[PBEsol] InS₂Tl-III: total energy with respect to the R-3m structure = -2.01 meV atom⁻¹